Simulation summary

DFT (PBEsol) run on Mg₂ScZrAu₂In₂ (No. 115) finished: formation enthalpy = -0.47 eV/atom
MACE-MPA-0 (machine-learned potential) run on HfZrPtN (No. 187) finished: stiffness matrix element C44 = 62.83 GPa, VRH Poisson's ratio = 0.349, polycrystalline P-wave velocity = 4.233 km/s, transverse acoustic velocity v_T in polycrystalline form = 2.037 km/s, Debye characteristic temperature from elastic data = 273.0 K